Calculated properties

Crystal & Symmetry & System & Functional & Result \\
\hline
Hf$_5$Al$_2$N$_3$ & R$\bar{3}$m & neutral missing N atom (site 1 of 2), 40-atom simulation cell & r2SCAN & mean density of states in a window of roughly ±0.4 eV centred on E$_F$ 0.409 states/eV per atom \\
YRuRhSn & F$\bar{4}$3m & - & PET-MAD-S 1.6 (machine-learned potential) & polycrystalline longitudinal elastic wave velocity v$_l$ 5.000 km/s; polycrystalline shear wave velocity 2.703 km/s; Θ$_D$ (elastic) 344.1 K \\